Computed values

- CuAl2-type NiTa2, Co_Ni, 12.5% Co doping: DFT (PBEsol) electronic density of states near the Fermi level (within about 0.4 eV) 0.912 states/eV per atom
- orthorhombic N3Sc2Y (Immm): DFT (PBEsol) bulk elastic modulus 195 GPa
- monoclinic MoS2Se2W (Pm), Cl_Se (site 1 of 4), 12.5% Cl doping: r²SCAN+D3(BJ) cell length a 5.583 Å, lattice constant b 3.221 Å, lattice parameter c 12.67 Å, average nearest-neighbor distance at the 3-coordinate dopant site 2.514 Å, volume change per atom -1.065 %
- tetragonal aluminium phosphide (I-4m2), Si_P, 1-in-27 doping, with -0.8% equibiaxial strain parallel to (001): DFT (PBE) (remark: doubtful: the moment doesn't fit the electron count, so bands are partly filled on this k-mesh) total magnetization of the cell 0.501 Bohr magnetons, largest atomic spin magnetic moment 0.069 Bohr magnetons